Calculations on interstitial C near the interface of SiO2 on 4H-SiC(11-20) (0.7 Å into the 4H-SiC from interface 2, bonded to 1 C + 3 Si at charge +2, bonded to 1 C + 3 Si at charge -2) with r2SCAN meta-GGA (remark: one site in one model; one charge is only metastable; not converged with the cell's size; its depth differs with its charge; the same calculation in HSE06 missed its lab check) yield a transition level above valence band of 4H-SiC (+2/+1) of -0.05 eV.